First-principles data

PBE gives LaAgCu (P-6m2) (+1.5% shear strain between [1-100] and [11-20]) a density of states within about 0.2 eV of the Fermi level of 0.716 states/eV per atom, a mean Fermi velocity of 4.757 10⁵ m/s, an energy relative to the unstrained cell of 0.058 meV/atom and a shear stress of 0.110 GPa.

PBE gives rhombohedral ordered Mg0.5Zn0.5Lu2Pd (R-3m, No. 166) a density of states within about 0.2 eV of the Fermi level of 0.533 states/eV per atom.